First-principles data

When the elementary step *Zn(C2H5) + *MoOF4 → *Zn(C2H5)F + *MoOF3 on the Mo(110) surface is calculated with harmonic transition-state theory on RPBE//rev-vdW-DF2 (remark: only an estimate, as no saddle converged), the common logarithm of the rate constant of the forward reaction in s⁻¹ per site, at 200 °C and unit coverages is 2.9, the common logarithm of the rate constant of the forward reaction in s⁻¹ per site, at 300 °C and unit coverages is 4.7, the common logarithm of the rate constant of the forward reaction in s⁻¹ per site, at 400 °C and unit coverages is 6.0 and the log10 of the reverse reaction rate per site in s⁻¹ at unit coverages and 300 °C is 6.0.

When the dissociation of adsorbed CCCH2CH(O)O into adsorbed CCCH2CHO and O on W(110) is calculated with harmonic transition-state theory on rev-vdW-DF2 (remark: this method missed its lab check on barriers), the log10(k1/s⁻¹), forward step, T = 200 °C is 8.4, the log10(k1/s⁻¹), forward step, T = 300 °C is 9.3, the log10(k1/s⁻¹), forward step, T = 400 °C is 10.0 and the log10 of the reverse reaction rate per site in s⁻¹ at unit coverages and 300 °C is 1.2.

We ran harmonic transition-state theory on optB88-vdW//rev-vdW-DF2 on the elementary step *RuF5 + *AlH2 → *RuF4 + *AlH2F on the Ru(0001) surface (remark: the same calculation in rev-vdW-DF2 missed its lab check on barriers; further bonds break past the saddle) and found that its common logarithm of the rate constant of the forward reaction in s⁻¹ per site, at 200 °C and unit coverages is 11.5, its common logarithm of the rate constant of the forward reaction in s⁻¹ per site, at 300 °C and unit coverages is 11.6, its common logarithm of the rate constant of the forward reaction in s⁻¹ per site, at 400 °C and unit coverages is 11.7 and its log10 of the reverse reaction rate per site in s⁻¹ at unit coverages and 300 °C is -8.4.

When the reaction Ir(EtCp)(chd)* → Ir(EtCp)* + chd* on Ir(111) (chd: 1,3-cyclohexadiene) is calculated with harmonic transition-state theory on r²SCAN+rVV10//rev-vdW-DF2 (remark: the same calculation in rev-vdW-DF2 missed its lab check on barriers; the path may rise further; only an estimate, as no saddle converged), the log10(k1/s⁻¹), forward step, T = 200 °C is 6.7, the log10(k1/s⁻¹), forward step, T = 300 °C is 7.9, the log10(k1/s⁻¹), forward step, T = 400 °C is 8.7, the log10 of the reverse reaction rate per site in s⁻¹ at unit coverages and 300 °C is -21.5 and the log10 of the reaction probability per gas-surface collision at 300 °C is 0.0.

When CH3N(CH3)CH2CHN(CH3)CH3 ligand detachment from Ni(CH3N(CH3)CH2CHN(CH3)CH3)Cl2* to give NiCl2* and CH3N(CH3)CH2CHN(CH3)CH3* on the Al/Ni termination of NiAl(110) is calculated with harmonic transition-state theory on r²SCAN+rVV10//rev-vdW-DF2 (remark: the same calculation in rev-vdW-DF2 missed its lab check on barriers; the barrier may be far too high, as the path may not begin at the reactant's lowest pose), the log10(k1/s⁻¹), forward step, T = 200 °C is -0.1, the log10(k1/s⁻¹), forward step, T = 300 °C is 2.4, the log10(k1/s⁻¹), forward step, T = 400 °C is 4.2 and the log10 of the reverse reaction rate per site in s⁻¹ at unit coverages and 300 °C is 1.0.

We ran harmonic transition-state theory on r²SCAN+rVV10//rev-vdW-DF2 on the reaction CH3F* → CH3* + F* on Si-terminated C49-TiSi2(021) (axes a < c < b) (remark: the same calculation in rev-vdW-DF2 missed its lab check on barriers) and found that its log10(k1/s⁻¹), forward step, T = 200 °C is 4.5, its log10(k1/s⁻¹), forward step, T = 300 °C is 5.9, its log10(k1/s⁻¹), forward step, T = 400 °C is 6.9, its log10 of the reverse reaction rate per site in s⁻¹ at unit coverages and 300 °C is -16.8 and its log10 of the reaction probability per gas-surface collision at 300 °C is -6.5.

When TaBr4(ads) → TaBr3(ads) + Br(ads) on Si-terminated TaSi2(10-12) is calculated with harmonic transition-state theory on optB88-vdW//rev-vdW-DF2 (remark: the same calculation in rev-vdW-DF2 missed its lab check on barriers), the log10(k1/s⁻¹), forward step, T = 200 °C is 12.2, the log10(k1/s⁻¹), forward step, T = 300 °C is 12.2 and the log10(k1/s⁻¹), forward step, T = 400 °C is 12.2.

We ran harmonic transition-state theory on optB88-vdW//rev-vdW-DF2 on CH3Cl(ads) → CH3(ads) + Cl(ads) on Al-terminated Al3Ta(110) (remark: the same calculation in rev-vdW-DF2 missed its lab check on barriers) and found that its log10(k1/s⁻¹), forward step, T = 200 °C is 7.2, its log10(k1/s⁻¹), forward step, T = 300 °C is 8.1, its log10(k1/s⁻¹), forward step, T = 400 °C is 8.8, its log10 of the reverse reaction rate per site in s⁻¹ at unit coverages and 300 °C is -8.5 and its log10 of the reaction probability per gas-surface collision at 300 °C is -3.4.

When the reaction Rh(EtCp)(chd)* → Rh(cyclo[CH2CHCHCHCHCH])(EtCp)* + H* on Rh(111) (chd: 1,3-cyclohexadiene) is calculated with harmonic transition-state theory on RPBE//rev-vdW-DF2 (remark: the reactant is unbound in this method, so this means little), the log10(k1/s⁻¹), forward step, T = 200 °C is 7.7, the log10(k1/s⁻¹), forward step, T = 300 °C is 8.6 and the log10(k1/s⁻¹), forward step, T = 400 °C is 9.3.

When cyclo[CH(SiI2)CHCHCHCH]* → cyclo[CH(SiI)CHCHCHCH]* + I* on the Si-terminated (10-12) surface of NbSi2 is calculated with harmonic transition-state theory on optB88-vdW//rev-vdW-DF2 (remark: the same calculation in rev-vdW-DF2 missed its lab check on barriers; a bond is so stretched that an adsorbate may be little more than its pieces), the log10(k1/s⁻¹), forward step, T = 200 °C is 10.6, the log10(k1/s⁻¹), forward step, T = 300 °C is 10.9 and the log10(k1/s⁻¹), forward step, T = 400 °C is 11.1.

We ran harmonic transition-state theory on optB88-vdW//rev-vdW-DF2 on the reaction N2* → 2 N* on Ni-terminated δ-Ni2Si(100) (axes b < a < c) (remark: the same calculation in rev-vdW-DF2 missed its lab check on barriers; a much lower path may exist) and found that its log10(k1/s⁻¹), forward step, T = 200 °C is -15.2, its log10(k1/s⁻¹), forward step, T = 300 °C is -10.6, its log10(k1/s⁻¹), forward step, T = 400 °C is -7.4, its log10 of the reverse reaction rate per site in s⁻¹ at unit coverages and 300 °C is 0.6 and its log10 of the reaction probability per gas-surface collision at 300 °C is -18.4.

When the reaction SiH2F* → SiH2* + F* on Si-terminated PtSi(011) (axes b < a < c) is calculated with harmonic transition-state theory on RPBE//rev-vdW-DF2, the log10(k1/s⁻¹), forward step, T = 200 °C is 3.1, the log10(k1/s⁻¹), forward step, T = 300 °C is 4.6, the log10(k1/s⁻¹), forward step, T = 400 °C is 5.7 and the log10 of the reverse reaction rate per site in s⁻¹ at unit coverages and 300 °C is 3.6.

We ran harmonic transition-state theory on RPBE//rev-vdW-DF2 on the reaction SiCl2N(C(CH3)(NCH3))(CH3)* → Me-amd* + SiCl2* on Ni/Si-terminated NiSi(010) (axes b < a < c) (Me-amd: N,N'-dimethylacetamidinate) and found that its log10(k1/s⁻¹), forward step, T = 200 °C is 9.8, its log10(k1/s⁻¹), forward step, T = 300 °C is 10.5, its log10(k1/s⁻¹), forward step, T = 400 °C is 10.9 and its log10 of the reverse reaction rate per site in s⁻¹ at unit coverages and 300 °C is 1.0.

When cyclo[CH(SiCl2)CHCHCHCH]* → cyclo[CH(SiCl)CHCHCHCH]* + Cl* on the Si-terminated (110) surface of Mo3Si is calculated with harmonic transition-state theory on rev-vdW-DF2 (remark: this method missed its lab check on barriers), the log10(k1/s⁻¹), forward step, T = 200 °C is 7.5, the log10(k1/s⁻¹), forward step, T = 300 °C is 8.4, the log10(k1/s⁻¹), forward step, T = 400 °C is 9.0 and the log10 of the reverse reaction rate per site in s⁻¹ at unit coverages and 300 °C is 10.9.

We ran harmonic transition-state theory on r²SCAN+rVV10//rev-vdW-DF2 on bond cleavage in Ta(NH3)F5* yielding Ta(NH2)F5* + H* on ε-TaN(10-11) terminated by N atoms (remark: the same calculation in rev-vdW-DF2 missed its lab check on barriers; the barrier may be far too high, as the path may not begin at the reactant's lowest pose) and found that its log10(k1/s⁻¹), forward step, T = 200 °C is -3.5, its log10(k1/s⁻¹), forward step, T = 300 °C is -0.6 and its log10(k1/s⁻¹), forward step, T = 400 °C is 1.5.

When the reaction Al(CH3)3F* → Al(CH3)3* + F* on Al-terminated RuAl(100) precovered with 16.7 F per nm² (1.07 nm² surface supercell) is calculated with harmonic transition-state theory on rev-vdW-DF2 (remark: this method missed its lab check on clean surfaces' barriers; the surface itself rearranges; an adsorbed state may be short-lived; the barrier may be far too high, as the path may not begin at the reactant's lowest pose; the saddle has no imaginary mode on a rigid slab; the layer rearranges into a higher form than its reference, and a lower one may exist; the search may have missed a lower arrangement of the layer), the log10(k1/s⁻¹), forward step, T = 200 °C is 4.8, the log10(k1/s⁻¹), forward step, T = 300 °C is 6.1, the log10(k1/s⁻¹), forward step, T = 400 °C is 7.0 and the log10 of the reverse reaction rate per site in s⁻¹ at unit coverages and 300 °C is 7.1.